formula	space group	theory	result
CoPt6Zn5	Immm	r2SCAN	mean Bader charge on cobalt atoms 0.64 e; mean Bader charge on platinum atoms -0.66 e; mean Bader charge on zinc atoms 0.67 e
Ba5Ga2Bi5	C2/m	r2SCAN+rVV10	mean Bader charge on barium atoms 1.23 e; mean Bader charge on gallium atoms -0.27 e; mean Bader charge on bismuth atoms -1.12 e
Ta3Nb4Rh	P4/mmm	r2SCAN	mean Bader charge on tantalum atoms -0.05 e; mean Bader charge on niobium atoms 0.35 e; mean Bader charge on rhodium atoms -1.25 e
Zr2GaBi3	P-4m2	r2SCAN	mean Bader charge on zirconium atoms 1.37 e; mean Bader charge on gallium atoms -0.41 e; mean Bader charge on bismuth atoms -0.78 e
Al2AgSe4	I-4, No. 82	r2SCAN+rVV10	mean Bader charge on silver atoms 0.39 e; mean Bader charge on aluminum atoms 2.22 e; mean Bader charge on selenium atoms -1.20 e
InAuAgSr	R3m, No. 160	r2SCAN	mean Bader charge on strontium atoms 1.43 e; mean Bader charge on silver atoms -0.52 e; mean Bader charge on gold atoms -1.11 e; mean Bader charge on indium atoms 0.20 e
In9Ni13	C2/m, No. 12	r2SCAN	mean Bader charge on nickel atoms -0.28 e; mean Bader charge on indium atoms 0.41 e
Ir2EuLaB2N2	P4mm, No. 99	r2SCAN	mean Bader charge on lanthanum atoms 1.82 e; mean Bader charge on europium atoms 1.59 e; mean Bader charge on iridium atoms -0.64 e; mean Bader charge on boron atoms 0.93 e; mean Bader charge on nitrogen atoms -1.99 e
BiPd2Y5	I4/mcm, No. 140	r2SCAN	mean Bader charge on yttrium atoms 1.40 e; mean Bader charge on palladium atoms -2.31 e; mean Bader charge on bismuth atoms -2.14 e
Ni2CaO4	C2/m, No. 12	r2SCAN+U	mean Bader charge on calcium atoms 1.56 e; mean Bader charge on nickel atoms 1.44 e; mean Bader charge on oxygen atoms -1.11 e
Sn2PtPdZr2	Pm, No. 6	r2SCAN	mean Bader charge on zirconium atoms 1.71 e; mean Bader charge on palladium atoms -1.47 e; mean Bader charge on platinum atoms -1.90 e; mean Bader charge on tin atoms -0.03 e
Ta4GeC2	Cmcm, No. 63	r2SCAN	mean Bader charge on tantalum atoms 1.36 e; mean Bader charge on germanium atoms -1.38 e; mean Bader charge on carbon atoms -2.02 e
SrCo(SO4)2	R-3	r2SCAN+U	mean Bader charge on strontium atoms 1.73 e; mean Bader charge on cobalt atoms 1.53 e; mean Bader charge on sulfur atoms 4.07 e; mean Bader charge on oxygen atoms -1.42 e
Sr4InSnN2	Amm2	r2SCAN+rVV10	mean Bader charge on strontium atoms 1.34 e; mean Bader charge on indium atoms -0.57 e; mean Bader charge on tin atoms -0.93 e; mean Bader charge on nitrogen atoms -1.94 e
CsRbReS4	P21/m	r2SCAN+rVV10	mean Bader charge on cesium atoms 0.83 e; mean Bader charge on rubidium atoms 0.82 e; mean Bader charge on rhenium atoms 1.36 e; mean Bader charge on sulfur atoms -0.75 e
Sn6ScSr3	R-3c, No. 167	r2SCAN	mean Bader charge on strontium atoms 1.33 e; mean Bader charge on scandium atoms 1.45 e; mean Bader charge on tin atoms -0.91 e